Computed values

Formula; System; Method; Remark; Intrinsic coercive field from the path's steepest slope (forward) [MV/cm]; Intrinsic coercive field from the path's steepest slope (backward) [MV/cm]
polar orthorhombic HfO2 (space group 29) with cation-site La at 6.25% and compensating O vacancies on 1.56% of the O sublattice; Hf30La2O63 SQS (one configuration), (111) film strained biaxially by -3%, collective polarization reversal, anions crossing the cation planes, Pbcm-mediated; LDA; "the same calculation in r2SCAN+rVV10 missed its lab check; real films switch at far lower fields"; 14.6; 16.7